Formula, Symmetry, System, Functional, Remark, Result
CoSi, P213, Fe on Co's site, PBEsol + defect scattering theory, "not checked against measurements; only the initial slope, as a whole at.% may add far less; it's magnetic in only some functionals", Δρ_0/c in the dilute limit 514 μΩ cm per at.%
gas-phase reaction GaCl(NH2)2 → GaCl(NH2) + NH2, -, -, PBE0-D3(BJ), not checked against measurements, bond dissociation enthalpy (BDE) at 298 K 356.7 kJ/mol; ΔS_rxn at 298 K and 1 bar 163 J/(mol K)